Formula  Symmetry  System  Functional  Remark  Result
Cu4Si  I4/m  (110) surface, 4.0 Å film  LDA  -  vacuum work function 4.35 eV
IrBaO3  No. 15  point defect Lu_Ba (10-fold site), 1 in 6  HSE06  -  D(E) averaged from about 0.4 eV below to about 0.4 eV above EF 0.342 states/eV per atom
InPdTi(10-10)  No. 194  16.0 Å film  r2SCAN+D3(BJ)  -  D(E) averaged from about 0.2 eV below to about 0.2 eV above EF 0.842 states/eV per atom
RuFeIrSi  F-43m  -  HSE06  -  D(E) averaged from about 0.2 eV below to about 0.2 eV above EF 0.361 states/eV per atom; spin polarization around the Fermi energy -34.21 %; maximum atom-resolved spin moment 3.603 μB
SnCdPb6S8  No. 10  neutral point defect Sn_S (next to 1 Cd and 5 Pb), 32-atom cell  r²SCAN  -  average outward displacement of the defect's nearest neighbors 0.049 Å; largest displacement of a host atom 0.157 Å
MnCr2(10-11)  No. 164  9.9 Å film  vdW-DF3-opt1  -  vacuum work function 4.23 eV
MgLa3Y2  P4/mmm  -  PBEsol  -  V/N 31.9 Å³ per atom
CuIn4MnSe8  R3m  neutral In vacancy (6-fold site), 28-atom cell  PBEsol  -  D(E) averaged from about 0.4 eV below to about 0.4 eV above EF 0.421 states/eV per atom; spin polarization around the Fermi energy 22.09 %; total magnetization of the cell 5.21 μB; maximum atom-resolved spin moment 3.166 μB
Al3Ga2As3Sb2  No. 119  -  PET-MAD-S 1.6 (machine-learned potential)  -  bulk modulus K 59 GPa
Ni5Sc4La  No. 123  -  r²SCAN  -  a-axis length 3.205 Å; c-axis length 16.25 Å; ρ 6.091 g/cc; avg. NN distance rNN 2.734 Å; average distance from La to its 14 nearest neighbors 3.180 Å
Cu3Ag2Pd6  No. 166  point defect Pt_Pd (next to 6 Cu and 6 Pd), 5.56% Pt  r²SCAN  -  D(E) averaged from about 0.4 eV below to about 0.4 eV above EF 0.693 states/eV per atom
MoW2S4Se2  No. 187  vanadium incorporated on the Mo sublattice, 1 in 4  BEEF-vdW  doubtful: it includes the strain energy of another functional's geometry  substitution energy 0.17 eV